formula & space group & theory & electrons per atom (filled shells, N 2p) & band centre from the valence band top (filled shells, N 2p) [eV] \\
\hline
C$_{15}$H$_{17}$NO$_{3}$ & #4 & r²SCAN+rVV10 & 3.2 & -3.58 \\